Calculated properties

hexagonal La2TbAl6 (#191) by DFT-r2SCAN (remark: 4f moments left out) -> magnetic moment 0.00 μB per atom